First-principles data

W(CH₃)₂(CH)* → W(CH₃)(CH)* + CH₃* on W(110); harmonic transition-state theory on optB88-vdW//rev-vdW-DF2 (remark: the same calculation in rev-vdW-DF2 missed its lab check on barriers; an earlier saddle may be higher); log10 k_fwd (s⁻¹) at 200 °C 6.6; log10 k_fwd (s⁻¹) at 300 °C 7.7; log10 k_fwd (s⁻¹) at 400 °C 8.4; base-10 logarithm of the per-site reverse rate constant in s⁻¹ at 300 °C and unit coverages 6.6